Relaxed structures from a DFT study of the aqueous cleavage of the Zn-S bond of Zn(OH)(H2O)2-SH (a cluster model of ZnS) by acid hydrolysis with H3O⁺; 3 further explicit waters, hydrolysis

They can include metastable forms and fragments. Learned potentials proposed many of the starting structures.

The reactants' complex (15 H, 7 O, 1 S and 1 Zn atoms, charge +1, singlet), relaxed in B3LYP-D4 in a continuum of water:
24
pbc="F F F"
O 0.38 -1.225 1.792
Zn 0.735 0.789 1.599
O -1.265 1.258 1.522
O 1.308 1.003 -0.334
S 2.044 1.808 3.136
O -0.528 -2.083 -0.565
O -0.651 1.916 -1.914
O -2.231 0.047 -0.649
O 1.842 -1.324 -1.692
H 0.032 -1.643 0.954
H -1.447 2.209 1.466
H -1.72 0.838 0.738
H 0.603 1.41 -0.913
H 1.563 0.163 -0.791
H 1.305 1.419 4.195
H 0.288 -1.93 -1.1
H 1.154 -1.746 2.057
H -0.788 -3.005 -0.714
H -1.353 1.317 -1.568
H -0.956 2.813 -1.71
H -3.164 -0.19 -0.761
H -1.715 -0.797 -0.686
H 2.614 -1.843 -1.413
H 1.949 -1.2 -2.649

The products' complex (15 H, 7 O, 1 S and 1 Zn atoms, charge +1, singlet), relaxed in B3LYP-D4 in a continuum of water:
24
pbc="F F F"
O 0.009 0.288 -2.106
Zn -0.3 0.948 -0.191
O 0.269 -0.205 1.374
O -2.183 -0.008 -0.304
S -1.219 -2.556 -1.915
O -0.865 -2.627 1.273
O 2.99 0.244 1.333
O -1.29 2.716 0.171
O 1.539 1.976 -0.209
H 0.938 0.26 -2.386
H 1.247 -0.244 1.478
H -0.086 -1.139 1.361
H -2.57 -0.214 0.563
H -2.026 -0.891 -0.747
H -2.432 -2.589 -2.5
H -1.091 -2.754 0.318
H -0.36 -0.64 -2.233
H -0.316 -3.391 1.508
H 3.597 -0.369 0.888
H 3.455 0.527 2.136
H -2.189 2.769 -0.195
H -0.843 3.538 -0.092
H 1.517 2.878 0.148
H 2.208 1.484 0.328

The products' complex (15 H, 7 O, 1 S and 1 Zn atoms, charge +1, singlet), relaxed in B3LYP-D4 in a continuum of water:
24
pbc="F F F"
O 0.962 -0.404 -1.601
Zn 0.193 0.822 -0.043
O 0.936 -0.437 1.473
O -1.649 -0.212 -0.138
S -0.755 -3.011 -1.355
O -0.639 -2.584 1.814
O -0.602 2.242 -1.446
O 2.017 1.932 -0.107
O -0.577 2.096 1.489
H 0.417 -1.239 -1.697
H 1.842 -0.744 1.311
H 0.391 -1.259 1.629
H -2.067 -0.331 0.731
H -1.474 -1.134 -0.479
H -1.912 -2.941 -2.043
H -0.827 -2.856 0.881
H 0.943 0.022 -2.474
H -0.236 -3.362 2.23
H 0.052 2.592 -2.073
H -1.318 1.884 -1.995
H 2.794 1.399 -0.345
H 2.252 2.371 0.727
H -0.034 2.136 2.293
H -0.709 3.019 1.218
